Computed values

| formula | space group | case | functional | remark | result |
|---|---|---|---|---|---|
| amorphous In-Ga-Zn oxide (In:Ga:Zn = 1:1:4) | - | O atom (bonded to 2 Ga and 1 Zn; 2.85 Å from the defect) at interstitial H (charge -1; as a hydroxyl; nearest metals Zn at 2.4 Å, Zn at 2.6 Å, Zn at 2.6 Å, Ga at 2.7 Å and In at 2.7 Å) | r2SCAN | such values missed their lab check; a learned potential made the glass; the structure isn't a minimum in HSE06; it may ionize in a larger cell; metals trap two of the electrons, and in HSE06 such forms are almost never as stable as charge +1 | oxygen-17 quadrupolar coupling C_Q 4.40 MHz; EFG asymmetry parameter η 0.59 |
| Si$_{0.5}$Ge$_{0.5}$(100)-(2×1), with one Cl on each dimer atom | - | etch step (*Si)2(*SiCl)GeCl + HCl(g) → (*Si)2GeCl2 + *SiHCl (HCl breaking the Ge-Si dimer bond), four-coordinate germanium site, initial bond distances 2.16 Å to chlorine and 2.40, 2.41 and 2.46 Å to silicon, 1.22 nm² cell | r2SCAN+rVV10 | one random arrangement of the alloy | r(Ge-Cl) at the TS, bond formed 3.18 Å; r(Si-H) at the TS, bond formed 1.71 Å; chlorine-hydrogen distance in the transition-state geometry, for the bond that breaks 1.85 Å; germanium-silicon distance in the transition-state geometry, for the bond that breaks 3.04 Å; lower bound on ν‡, the imaginary frequency at the saddle point 708 cm-1 |
| interstitial O in amorphous In-Zn oxide (In:Zn = 1:1) | - | at a site where it rests at charge 0 as a peroxide ion, with O bonded to Zn at 2.04 Å, In at 2.19 Å, In at 2.21 Å, and O bonded to Zn at 2.16 Å, In at 2.23 Å, Fermi level at the conduction band minimum, against ½O2 | HSE06 | a learned potential made the glass; not checked against measurements, and a related check on crystals missed; one site in one model | formation energy in charge state 0 0.88 eV; formation energy in charge state -2 -0.29 eV |
| cleavage of the Si–C bond in Si(OH)$_2$F-CH$_3$, a molecular model of low-k organosilicate glass, by the F⁻ ion in water | - | associative pathway, 3 additional explicit waters, etchant concentration 1 mol/L | ωB97M-V/SMD//B3LYP-D4 | this method missed its lab check | ΔE$_{elec}$ of the reactant complex vs. separated reactants -59.6 kJ/mol; electronic energy of transition state 1 (silicon–fluorine bond formation) referenced to the infinitely separated reactants -40.3 kJ/mol; electronic energy of the adduct intermediate relative to the separated reactants -56.6 kJ/mol; electronic energy at the second saddle point (breaking Si···C bond, 2 transfers of H) with the separated reactants taken as zero 105.0 kJ/mol; electronic energy of the exit-channel complex relative to the separated-reactant asymptote -155.8 kJ/mol |
| reaction NiCl(OH)(g) + e⁻ → NiCl⁺(g) + OH(g) + 2e⁻ | - | - | PBE0-D3(BJ)//ωB97X-D3(BJ) | not checked against measurements | E$_{th}$ (thermochemical, 0 K) 12.79 eV |
| brookite TiO2 with 3 Sn for Ti in 8 formula units | - | one quasi-random cell, stress-free | LDA | the same calculation in r2SCAN+rVV10 missed its lab check; these methods wrongly put other TiO2 phases below rutile; the brookite cell's phonons weren't tested | total energy with respect to the rutile phase 37.1 meV per formula unit |
| SiH$_4$ on Si-terminated C54 TiSi$_2$(111) with preadsorbed CH$_3$CH(CH$_3$)O (4.4 nm⁻²) | - | 1.36 nm² surface supercell | rev-vdW-DF2 | the search may have missed a lower arrangement of the layer; a rough estimate, and no saddle | adlayer penetration energy, referenced to the gas-phase molecule 0.42 eV |
| Pd$_2$Zn | Pnma, #62 | relaxed using the r2SCAN functional, b the shortest axis and c the longest | HSE06 + Boltzmann transport with a constant relaxation time | the same calculation in r2SCAN missed its lab check on Hall coefficients for a constant mean free path | ordinary R$_H$ at 295 K (H ∥ a, low-field limit, negative if electron-like) -4.54 ×10⁻¹⁰ m³/C; ordinary Hall coefficient R$_0$ at 295 K in a weak field parallel to b (negative for electron-like carriers) -0.964 ×10⁻¹⁰ m³/C; R$_H$ (ordinary, B → 0, B ∥ c, T = 295 K, negative if electron-like) 0.324 ×10⁻¹⁰ m³/C; direction-averaged ordinary low-field Hall coefficient R$_H$ at 295 K (negative for electrons) -1.73 ×10⁻¹⁰ m³/C |
| In-Ga-Zn oxide (amorphous, 1:1:2 metal atomic ratio) | - | In atom (bonded to 5 O; 2.77 Å from the defect) at interstitial H (charge +1; as a hydroxyl; nearest metals Zn at 2.2 Å, Zn at 2.5 Å, In at 2.6 Å, In at 2.8 Å and In at 2.8 Å) | r2SCAN | such values missed their lab check, which had only other elements; a learned potential made the glass | C_Q(¹¹⁵In) -288 MHz; EFG asymmetry parameter η 0.32 |
| two-atom system of uncharged Ge and As in free space | - | energies in the center-of-mass system, collision at zero impact parameter, lowest state found | scalar-relativistic LDA | not checked against measurements | r$_{min}$ at 1000 eV 0.587 Å; r$_{min}$ at 3000 eV 0.409 Å |
| two-atom system of uncharged Kr and Mo in free space | - | lowest electronic state found, interaction energy divided by the bare nuclear Coulomb repulsion | scalar-relativistic r2SCAN | not checked against measurements | ratio of the interatomic potential to the unscreened nuclear Coulomb repulsion at 1.3 Å 0.00349; ratio of the interatomic potential to the unscreened nuclear Coulomb repulsion at 1.4 Å 0.00255; ratio of the interatomic potential to the unscreened nuclear Coulomb repulsion at 1.5 Å 0.00186; ratio of the interatomic potential to the unscreened nuclear Coulomb repulsion at 1.6 Å 0.00136; ratio of the interatomic potential to the unscreened nuclear Coulomb repulsion at 1.8 Å 0.000734; ratio of the interatomic potential to the unscreened nuclear Coulomb repulsion at 2 Å 0.000422 |
| MeNH2 adsorbed on bare NiSi(010), in the setting Pnma, whose b is the shortest axis | - | not dissociated, surface concentration 0.89E14 cm-2 | rev-vdW-DF2 | not checked against measurements; the thin slab distorts; the surface is metastable, as it has a lower form | adsorption energy, defined as E(adsorbate/surface) − E(surface) − E(free adsorbate) -1.44 eV |
| isolated Ti atom on defective free-standing ML 1H-MoS$_2$ (one V_S, upper S sublayer) | - | at the site where it settles coming from above | r2SCAN+rVV10 | this method missed its lab check | out-of-plane position relative to the sheet center plane 1.87 Å |
| NH$_3$/α-cristobalite SiO$_2$(101) with 4.9 F nm⁻² | - | not dissociated, surface concentration 0.61E14 cm-2 | rev-vdW-DF2//r2SCAN+rVV10 | not checked against measurements | adsorption energy, defined as E(adsorbate/surface) − E(surface) − E(free adsorbate) -0.28 eV |
| bare Ru(0001) | - | bis(ethylcyclopentadienyl)ruthenium adsorbed on a full inhibitor layer of acetic acid (bound by AcOH → C2H3O2* + ½ H2; 7.6 per nm²), 1.57 nm² cell, gas at 10 Pa | transition-state theory on optB88-vdW//r2SCAN+rVV10 | not checked against measurements; with estimated vibrations | log10 of the equilibrium fractional coverage of the molecular (non-dissociated) precursor state at 250 °C, ignoring its reactions -9.1 |
| α-Al$_2$O$_3$(0001) bearing 15.3 bridging OH groups per nm², after uptake of 1.5 HCl per nm² | - | reaction HCl(g) → HCl(surface, split or whole), surface unit cell of 1.37 nm² | RPBE//r2SCAN+rVV10 | not checked against measurements | integral reaction energy at this coverage, averaged from zero coverage -0.43 eV; mean reaction energy between 0.7 nm⁻² and this coverage -0.32 eV |